Task: estimate the optB88-vdW result for the (010) surface of Ga2AlAs3 (space group Imm2) (6.1 Å film).
Answer: ionization potential (IP) 5.35 eV

Task: estimate the DFT-r2SCAN result for the (112̄0) surface plane of Cd₂SSe (space group R3̄m, rhombohedral) (7.9 Å thick film).
Answer: electron affinity (EA) 4.80 eV